First-principles data

Formula, Space group, Theory, Formation energy from the elements [eV per atom]
β-V₂O(PO₄), I4₁/amd, r²SCAN, -2.54